{"compound": "germanium (Ge)", "system": "substitutional silicon atom next to fluorine at an interstitial site, C1-symmetric configuration, charge +1, at the experimental lattice", "method": "RPBE", "bond length Si-F (at the defect, 64-site cell, one k-point) [Å]": 1.713}